Computed values

compound	case	functional	remark	Re character of the CBM [%]	exchange splitting of the conduction band minimum (minority minus majority spin) [eV]
2H-MoTe2 (P63/mmc) with Re on 2% of the Mo sites (2.6×10²⁰ cm⁻³)	bulk layered crystal, periodic array of neutral dopants, at the undoped r2SCAN+rVV10 lattice, site symmetry mm2, no spin-orbit coupling	TASK on r2SCAN+rVV10 geometries	not checked against measurements; another form is close in energy, and other methods may prefer it	2.4	0.003